First-principles data

| Compound | System | Functional | Remark | +2/0 CTL referenced to the VBM of amorphous Hf₀.₅Zr₀.₅O₂ [eV] |
|---|---|---|---|---|
| interstitial O near the interface of amorphous Hf0.5Zr0.5O2 on amorphous SiO2 | 5.8 Å into the amorphous Hf0.5Zr0.5O2 from interface 2, bonded to 2 O at charge +2, bonded to 1 Hf + 2 Zr at charge -2 | r2SCAN | one site in one model; the glass itself may hold the carrier; its depth differs with its charge; the same calculation in HSE06 missed its lab check | 0.43 |